Task: estimate the DFT-HSE06 result for a (010) surface slab of Pt5Ni (thickness ~12 Å, Cu replacing the outermost Pt atoms).
Answer: computed band gap E_g 0.00 eV

Q: What does DFT-r2SCAN give for Al2Ga2PSb3 (Amm2)?
A: The computed band gap E_g is 0.00 eV.

Task: estimate the DFT-r2SCAN result for the (1 0 0) face of Pd5Sn (C2/m) (8.3-Å-thick slab).
Answer: computed band gap E_g 0.00 eV

Q: What does DFT-r2SCAN give for the (1 1 1) face of lithium hexahydridoplatinate(IV) (Fm-3m) (11.4-Å-thick slab)?
A: The computed band gap E_g is 3.69 eV.